First-principles data

## ThNiRbS3 [Cmcm]
r2SCAN+rVV10 shifted to the HSE06 gap results
theoretical onset above band gap: 0.10 eV
onset of direct absorption at 10 per μm: 3.64 eV
direct absorption at 589 nm: 0.00 per μm
efficiency of an ideal solar cell 0.5 μm thick by direct absorption: 12.4 %

## PdMgF4 [Cmmm]
r2SCAN results
electron effective mass: 6.20 electron masses

## niobium dioxide [I41/amd]
r2SCAN results
colour CIELAB (L*): 81
colour CIELAB (a*): -1
colour CIELAB (b*): 43
colour CIELAB (C*): 43

## PtNiFe7Ta3 [P3m1]
r2SCAN results
plasma frequency: 1.40 eV
rms Fermi velocity: 0.96 ×10⁵ m/s
resistivity times mean free path: 26.5 ×10⁻¹⁶ Ω m²
lowest plasma frequency: 1.23 eV
highest plasma frequency: 1.48 eV
resistivity times mean free path along best axis: 24.0 ×10⁻¹⁶ Ω m²

## CoDyH6 [R-3m]
HSE06 results
remark: 4f levels left out
theoretical least direct gap: 3.49 eV

## ZrAuBa2S5 [Cmc21]
r2SCAN+rVV10 results
mean Bader basin volume (Ba): 25.3 Å³
mean Bader basin volume (Au): 24.5 Å³
mean Bader basin volume (Zr): 12.8 Å³
mean Bader basin volume (S): 27.5 Å³

## Co4YCaGe4 [P4/mmm]
r2SCAN results
field gradient Vzz (Co): -3.05 ×10²¹ V/m²
field gradient's asymmetry (Co): 0.06
quadrupole coupling size (Co): 31.0 MHz
highest NQR line (Co): 6.64 MHz

## Au8ZnAl2 [C2/m]
r2SCAN results
field gradient Vzz (Zn): -6.34 ×10²¹ V/m²
field gradient's asymmetry (Zn): 0.91
quadrupole coupling size (Zn): 18.7 MHz
highest NQR line (Zn): 5.02 MHz
field gradient Vzz (Al): 1.51 ×10²¹ V/m²
field gradient's asymmetry (Al): 0.16

## Au9Ag3Sr [C2/m]
r2SCAN results
unscreened plasma energy of free electrons: 5.19 eV
least unscreened plasma energy over polarisations: 4.89 eV
plasmonic quality −ε1/ε2 at 633 nm: 1.4
sunlight absorbed by an opaque piece: 28 %
daylight through a 10 nm film: 43 %
width of hyperbolic range: 0.00 eV

## AuCsI2Cl [I4/mmm]
r2SCAN+rVV10 results
electron effective mass: 0.19 electron masses

## PtAc4LiO8 [Cmmm]
r2SCAN results
mean Bader basin volume (Li): 3.9 Å³
mean Bader basin volume (Pt): 19.1 Å³
mean Bader basin volume (Ac): 21.3 Å³
mean Bader basin volume (O): 14.6 Å³

## Pu2TlI6 [P-31m]
r2SCAN+U results
energy above hull: 0.0 meV/atom
density: 5.60 g/cm³